Computed values

When isomerization of the cyclic adsorbate cyclo[CCCH(O)CHCHCH]* to ring-opened CCHCHCHCH(C)O* on Ru(10-15) is calculated with RPBE//rev-vdW-DF2 (remark: not checked against measurements), the reaction energy for separately adsorbed reactants and products is -0.52 eV.